Simulation summary

diamond-cubic germanium, copper on a lattice site, at the measured lattice, charge 0, spin 1/2, about Cs symmetry, nucleus: Ge with 1 Cu at 2.36 Å and 3 Ge at 2.43 to 2.48 Å, 2.36 Å from the atom with the most spin, mean of 2 alike
functional: r²SCAN on HSE06 geometries
remark: probably depends on the cell's size; sensitive to the k-mesh
net spin on the atom (in its Voronoi cell): 0.107 electrons

4H-silicon carbide, vanadium at the silicon position neighboring fluorine at the carbon position, 4H polytype, charge 0, spin 1, on the hexagonal site of Si and the quasi-cubic site of C, about Cs symmetry, nucleus: Si with 4 C at 1.87 to 1.90 Å, 3.16 Å from the atom with the most spin, mean of 2 alike
functional: HSE06 hybrid DFT
net spin on the atom (in its Voronoi cell): 0.006 electrons
net s spin on the atom (in its PAW sphere): 0.002 electrons
net p spin on the atom (in its PAW sphere): 0.003 electrons

rutile SnO2 (P42/mnm), Os on Sn's site, charge +3, spin 1/2, about D2h symmetry, nucleus: Os with 6 O at 1.85 to 1.89 Å, part of the defect and with the most spin
functional: HSE06 hybrid DFT
net spin on the atom (in its Voronoi cell): 0.674 electrons
net s spin on the atom (in its PAW sphere): 0.049 electrons
net p spin on the atom (in its PAW sphere): 0.006 electrons
net d spin on the atom (in its PAW sphere): 0.689 electrons
net f spin on the atom (in its PAW sphere): -0.010 electrons

monoclinic hafnium dioxide, scandium at the hafnium position neighboring carbon at the oxygen position, charge 0, spin 1/2, on the O site with 3 Hf at a mean 2.08 Å, about C1 symmetry, nucleus: Hf with 6 O at 2.01 to 2.29 Å and 1 C at 2.49 Å, 2.49 Å from the atom with the most spin
functional: HSE06 hybrid DFT
net spin on the atom (in its Voronoi cell): 0.073 electrons
net s spin on the atom (in its PAW sphere): 0.002 electrons
net p spin on the atom (in its PAW sphere): 0.004 electrons
net d spin on the atom (in its PAW sphere): 0.056 electrons

α-quartz SiO2 (P3221), C on Si's site next to S on O's site, charge -1, spin 1/2, about C1 symmetry, nucleus: C with 3 O at 1.33 to 1.36 Å, part of the defect and with the most spin
functional: r²SCAN on HSE06 geometries
remark: a lower, rearranged state exists
net spin on the atom (in its Voronoi cell): 0.657 electrons

ordered Hf0.5Zr0.5O2 (Pc, monoclinic), tungsten at the hafnium position neighboring aluminum at the zirconium position, polar orthorhombic phase, Hf and Zr in alternate (001) planes, charge 0, spin 1/2, about C1 symmetry, nucleus: Zr with 7 O at 2.03 to 2.31 Å, 3.45 Å from the atom with the most spin
functional: r²SCAN on HSE06 geometries
net spin on the atom (in its Voronoi cell): 0.002 electrons

zinc-blende gallium(III) arsenide, vacancy on the gallium sublattice neighboring silicon at the gallium position, charge 0, spin 1, about C1 symmetry, nucleus: Si with 4 As at 2.36 to 2.40 Å, part of the defect, 6.11 Å from the atom with the most spin
functional: DD-PBE0 on HSE06 geometries
remark: the ground state is unsure
net spin on the atom (in its Voronoi cell): 0.010 electrons

zircon-type ZrSiO4, hydrogen in an interstitial position neighboring hydrogen in an interstitial position, charge -1, spin 1/2, about C1 symmetry, nucleus: O with 1 Si at 1.61 Å and 2 Zr at 2.22 to 2.23 Å, 2.23 Å from the atom with the most spin
functional: r²SCAN on HSE06 geometries
remark: this charge is never the stable one
net spin on the atom (in its Voronoi cell): 0.017 electrons

c-silicon, silver on a lattice site, charge +1, spin 1, about Cs symmetry, nucleus: Si with 4 Si at 2.35 to 2.36 Å, 3.75 Å from the atom with the most spin, mean of 2 alike
functional: PBEsol on HSE06 geometries
remark: the ground state is unsure
net spin on the atom (in its Voronoi cell): 0.035 electrons

ZB indium(III) phosphide, oxygen at the phosphorus position neighboring oxygen at the phosphorus position, charge +1, spin 1/2, about Cs symmetry, nucleus: P with 4 In at 2.56 to 2.57 Å, 6.65 Å from the atom with the most spin, mean of 2 alike
functional: PBEsol on HSE06 geometries
remark: this charge is never the stable one
net spin on the atom (in its Voronoi cell): 0.013 electrons

beta-Si3N4 (P63/m), Mg on Si's site next to P on Si's site, charge +1, spin 1, about C1 symmetry, nucleus: Si with 4 N at 1.72 to 1.74 Å, 1.74 Å from the atom with the most spin
functional: r²SCAN on HSE06 geometries
net spin on the atom (in its Voronoi cell): -0.002 electrons

carbon (Fd-3m, cubic), sulfur on a lattice site neighboring beryllium on a lattice site, charge -1, spin 1/2, about Cs symmetry, nucleus: C with 4 C at 1.51 to 1.56 Å, 2.96 Å from the atom with the most spin, mean of 2 alike
functional: r²SCAN on HSE06 geometries
net spin on the atom (in its Voronoi cell): 0.008 electrons